DFT results

L12 trinickel silicide, Rh-for-Ni substitution, sublattice concentration 1/24
functional: r²SCAN
a: 3.480 Å
mean dopant-site bond length (CN = 12): 2.504 Å
change in cell volume per atom: 1.383 %

Cu2ZnSiSe2Te2 (C2, no. 5), In-for-Zn substitution, 16.7% In doping
functional: r²SCAN
a: 12.76 Å
lattice parameter b: 5.821 Å
unit-cell edge length c: 5.796 Å
change in cell volume per atom: 1.699 %